Simulation summary

H2 adsorbed on GaN(0001), with OH on three in four of the top Ga atoms and H2O on the rest, coverage 0.95 per nm², intact; r2SCAN+rVV10 (remark: not checked against measurements; the slab has an unscreened polarization field; the surface is metastable, as it has a lower form); adsorption energy (negative if bound): -0.07 eV
SiH2I2 on CoSi2(111), Si-terminated, precovered with iPr-dad (0.7 nm⁻²), 1.49 nm² cell, iPr-dad: 1,4-diisopropyl-1,4-diazabutadiene; RPBE//rev-vdW-DF2 (remark: the same calculation in rev-vdW-DF2 missed its lab check on clean surfaces); adsorption energy (negative if bound): 0.26 eV
Si2Cl6 on Si-terminated TaSi2(10-12) with 7.9 Cl atoms per nm² preadsorbed, 1.53 nm² cell; optB88-vdW//rev-vdW-DF2 (remark: the same calculation in rev-vdW-DF2 missed its lab check on clean surfaces; the surface itself rearranges; the layer rearranges into a lower form than its reference; an adsorbed state may be short-lived; may include a further rebuilding of the surface); adsorption energy (negative if bound): -0.58 eV; change in adsorption energy from the clean surface (positive if weaker): 0.09 eV
Si2Cl6 on the Si-terminated (112) surface of tetragonal MoSi2 bearing 8.1 CO species per nm², 1.24 nm² cell; r2SCAN+rVV10//rev-vdW-DF2 (remark: the same calculation in rev-vdW-DF2 missed its lab check on clean surfaces; the surface itself rearranges; the layer rearranges into a lower form than its reference; an adsorbed state may be short-lived; the layer has a lower arrangement that the search missed; may include a further rebuilding of the surface); adsorption energy (negative if bound): -0.56 eV; change in adsorption energy from the clean surface (positive if weaker): 0.04 eV
CO2 adsorbed on Rh(211) precovered with 7.5 O per nm², 1.07 nm² cell; rev-vdW-DF2 (remark: this method missed its lab check on clean surfaces); adsorption energy (negative if bound): -0.29 eV
Ru(EtCp)2 adsorbed on Ru(10-15) precovered with 5.9 NH per nm², 1.69 nm² cell; rev-vdW-DF2 (remark: this method missed its lab check on clean surfaces; the layer rearranges into a higher form than its reference, and a lower one may exist; an adsorbate's ring lies on the surface, and has nearly left its metal; an adsorbed state may be short-lived; the search may have missed a lower arrangement of the layer); adsorption energy (negative if bound): -1.26 eV; change in adsorption energy from the clean surface (positive if weaker): 1.82 eV
SiCl4* on Si-terminated tetragonal WSi2(112) with N* preadsorbed at 7.2 nm⁻², 1.24 nm² cell; RPBE//rev-vdW-DF2 (remark: the same calculation in rev-vdW-DF2 missed its lab check on clean surfaces; the surface itself rearranges); adsorption energy (negative if bound): 0.28 eV; change in adsorption energy from the clean surface (positive if weaker): 0.06 eV
Ti(CH3)Cl3 adsorbed on Al-terminated γ-TiAl(110) precovered with 8.8 H per nm², 1.37 nm² cell; r2SCAN+rVV10//rev-vdW-DF2 (remark: the same calculation in rev-vdW-DF2 missed its lab check on clean surfaces; the energy of spin polarization is rev-vdW-DF2's; the slab's lower magnetic state isn't used); adsorption energy (negative if bound): -2.54 eV; change in adsorption energy from the clean surface (positive if weaker): -0.03 eV
Mo(CH2CHCHCH2)3 on the (110) surface of molybdenum precovered with 1.7 CH2CHCHCH2 species per nm², 1.75 nm² cell; RPBE//rev-vdW-DF2 (remark: the same calculation in rev-vdW-DF2 missed its lab check on clean surfaces); adsorption energy (negative if bound): -0.07 eV
C2H4 on anatase TiO2(101) fluorinated to 5.2 nm⁻² terminal F plus 5.2 nm⁻² bridging F, coverage 0.86 per nm², intact; rev-vdW-DF2//r2SCAN+rVV10 (remark: not checked against measurements); adsorption energy (negative if bound): -0.18 eV
Ti(NMe2)4 adsorbed on a free monolayer of WS2, coverage 0.72 per nm², intact; HSE06-D3//r2SCAN+rVV10 (remark: not checked against measurements); adsorption energy (negative if bound): -1.03 eV
AlI3 adsorbed on the mixed aluminum/iridium-terminated (110) face of IrAl already covered with 2.9 PF3 species per square nanometer, 1.02 nm² cell; r2SCAN+rVV10//rev-vdW-DF2 (remark: the same calculation in rev-vdW-DF2 missed its lab check on clean surfaces; an adsorbed state may be short-lived); adsorption energy (negative if bound): -3.20 eV
Al(N(CH3)2)2Cl adsorbed on Al/Cu-terminated θ-CuAl2(101); optB88-vdW//rev-vdW-DF2 (remark: the same calculation in rev-vdW-DF2 missed its lab check); adsorption energy (negative if bound): -2.55 eV; formation energy (against Al(s), CH4(g), NH3(g), HCl(g) and H2(g)): -0.68 eV
O2 adsorbed on (111)-oriented iridium after prior adsorption of 1.2 C₅H₅ groups per nm², 1.61 nm² cell; r2SCAN+rVV10//rev-vdW-DF2 (remark: the same calculation in rev-vdW-DF2 missed its lab check on clean surfaces); adsorption energy (negative if bound): -1.58 eV
HNMe2 adsorbed on bare Nb(110), coverage 0.81 per nm², intact; rev-vdW-DF2 (remark: the same calculation in r2SCAN+rVV10 missed its lab check); adsorption energy (negative if bound): -1.14 eV
MoO2Cl2 on zinc-blende ZnS(110) with one H2S per top Zn, two thirds molecular and one third as SH + H, coverage 0.82 per nm², intact; rev-vdW-DF2//r2SCAN+rVV10 (remark: not checked against measurements); adsorption energy (negative if bound): -0.72 eV